First-principles data

We ran DFT-r2SCAN on the B$_\text{Si}$-Mg$_\text{Si}$ associate in 4H-SiC [P6$_{3}$mc] (4H structure, charge state 0, defect point group C1) (remark: the ground state's spin is unsure) and found that its bond length B-C (the shortest at the defect) is 1.672 Å and its net spin moment is 3 μB.